crystal; symmetry; case; method; remark; result; measured
tetragonal MoY₂O₂; #139; -; HSE06; "not the ground state; without LO-TO splitting"; highest-frequency Γ mode without LO–TO splitting 522 1/cm; -
tetragonal Ga₂ZnHf; #123; -; HSE06; without LO-TO splitting; highest-frequency Γ mode without LO–TO splitting 213 1/cm; -
NbTaCN; P31m; -; SOGGA; doubtful: it includes the strain energy of another functional's geometry; heat of formation -0.78 eV atom⁻¹; -
monoclinic Hg₂CdMg₃Te₆; #12; -; PBEsol; -; heat of formation -0.36 eV atom⁻¹; -
orthorhombic Ge₂As₂O; #36; -; r2SCAN; -; CBM effective mass 0.34 m0; -
RbRhF6; R-3m; -; HSEsol; -; largest local magnetic moment (spin contribution) 1.177 μB; -
tetragonal SnInAg₂Ba; #119; -; PBEsol; -; "frequency of the lowest Γ-point optical mode (negative values denote imaginary frequencies) 58.72 1/cm; phonon-limited basal-plane resistivity at room temperature 18.00 μΩ cm; phonon-induced electrical resistivity in the c direction at room temperature 43.90 μΩ cm; electron-phonon coupling parameter 0.514; conduction-electron mean free path at room temperature 6.361 nm"; -
trigonal Al₅GaSbAs₅; #156; -; r2SCAN; -; directionally averaged hole effective mass (harmonic mean) 0.289 m0; -
rhombohedral AuSr₂O₂Br; #166; in the Sr₂AuO₂Cl lattice; LDA; -; calculated direct gap Eg,dir 2.403 eV; -
CsHF; C2/m; +1.5% uniaxial strain along [100]; PBEsol; -; average volume per atom 23.0 Å³ per atom; -
trigonal Al₃NiIrRu; #156; in the RuCoNiAl₃ lattice; SCAN; -; near-Fermi-level density of states (DOS, window half-width ≈ 0.2 eV) 0.387 states/eV per atom; -
monoclinic Al₂Ti; #11; in the NiAl₂ lattice; HSE06; -; calculated VBM–CBM gap 0.00 eV; -
rhombohedral Zn₄MgSe₃Te₂; #160; +2% biaxial strain in (0001), no Poisson relaxation; r2SCAN; -; calculated direct gap Eg,dir 1.085 eV; -
rhombohedral AlInTe₃; #161; -; LDA; -; heat of formation -0.27 eV atom⁻¹; -
rhombohedral Sc₂MgN; #166; -; PBEsol; -; average volume per atom 17.3 Å³ per atom; -
Ru7Al; Fm-3m; -; rMS-RPBEl; -; average volume per atom 13.6 Å³ per atom; -
tetragonal GaInAg₂Se₄; #121; -; r2SCAN; doubtful: the gap is so narrow that the bands may be inverted; directionally averaged hole effective mass (harmonic mean) 0.132 m0; -
monoclinic InSe; #12; +0.75% isotropic strain within the (100) plane; PET-MAD-S 1.6+D3(BJ) (machine-learned potential); doubtful: it relaxed to a cell whose proportions differ from the given one's by over 8%; frequency of the lowest Γ-point optical mode (negative values denote imaginary frequencies) 58.79 1/cm; -
CaPb2F6; Immm; -; r2SCAN; -; CBM effective mass 0.74 m0; -
tetragonal KNa₂PO₄; #121; -; PBEsol; -; average volume per atom 13.9 Å³ per atom; -
hexagonal Cu₃Ir₂Pt; #187; -; MACE-MPA-0 (machine-learned potential); -; heat of formation 0.03 eV atom⁻¹; -
brookite TiO₂; -; +4.5% [100]/[001] shear strain; r2SCAN0; -; calculated VBM–CBM gap 4.97 eV; unstrained TiO2 (brookite, Pbca): band gap 3.2 eV (direct)
trigonal Zn₅MgSe₄Te₂; #156; -; mTASK; -; CBM effective mass 0.21 m0; -
orthorhombic In₇N₃As₃Sb; #44; -2.4% strain applied along the [001] axis; PBEsol; -; average volume per atom 22.6 Å³ per atom; -